Ta$_2$PdPtGe$_2$ in Pmc2$_1$, orthorhombic was studied in GGA-PBEsol, where its density equals 14.36 g/cc, its ⟨d$_{NN}$⟩ equals 2.514 Å, its a-axis length equals 3.838 Å, its b equals 7.554 Å, its unit-cell parameter c equals 6.450 Å and its mean distance d$_{avg}$ of the 15 nearest atoms from the Ta site equals 3.001 Å.

WCo$_2$ in C2/m, monoclinic was studied in GGA-PBEsol, where its density equals 14.18 g/cc, its ⟨d$_{NN}$⟩ equals 2.486 Å, its a-axis length equals 8.059 Å, its b equals 3.584 Å, its unit-cell parameter c equals 5.124 Å and its β (conventional cell) equals 107.3 °.